DFT results

We ran DFT (r2SCAN) on CaPbRu2O6 (space group P4/mmm) and found that its theoretical energy gap is 0.00 eV.
When a 2D sheet of LuYCl₆ (+0.75% biaxial strain in its plane) is calculated with DFT (PBEsol), the theoretical energy gap is 5.13 eV.
When WMoSe2Te2 (space group P21/m) is calculated with r2SCAN+rVV10, the theoretical energy gap is 0.00 eV.
We ran RPBE+D3(BJ) on MgCd2ZnO4 (space group P3m1) (-4.5% biaxial strain in the (0001) plane) and found that its theoretical energy gap is 0.00 eV.